{"compound": "As3Ge3K", "space_group": "Pnma", "system": "temperature: 30", "method": "r²SCAN+rVV10", "κ_L,c(30 K) from DFT (r2SCAN) + phonon BTE [W/(m·K)]": 6.77}